Computed values

DFT (PBEsol) run on Rh4CoNi5 (110) (C2/m), film thickness 10.5 Å finished: magnetic moment = 0.70 μB/atom
HSE12 run on Cu3GeO4 (110) (Pmn2_1), film thickness 8.3 Å finished: ionization potential = 5.78 eV
DFT (r2SCAN) run on RhPtNiAl3 (P4mm), substitutional Fe on the Al site (14-fold site), 16.7% Fe substitution finished: density of states within about 0.4 eV of the Fermi energy = 0.429 states/eV per atom, electron spin polarization in an energy window around EF = -14.19 %, total magnetization of the cell = 3.932 Bohr magnetons, largest on-site spin moment = 3.213 Bohr magnetons
AM05 run on ordered HgS0.5Te0.5 (I-42d), substitutional I on the S site, sublattice concentration 1/8 (remark: doubtful: it includes the strain energy of another functional's geometry) finished: substitutional energy = -0.01 eV
DFT (PBEsol) run on Tb2Co2Al (Immm) finished: formation energy from the elements = -0.39 eV/atom
N12 run on SrGeF6 (001) (Fm-3m), film thickness 12.6 Å finished: electron affinity (EA) = 2.76 eV
optB88-vdW run on Sc4Ga2O, (100) surface slab, roughly 8 angstroms thick, using the ordered phase's crystallographic axes, outermost scandium atoms replaced by lutetium finished: workfunction = 2.80 eV
hybrid DFT (HSE06) run on LiScPdGe (F-43m) finished: formation energy from the elements = -0.88 eV/atom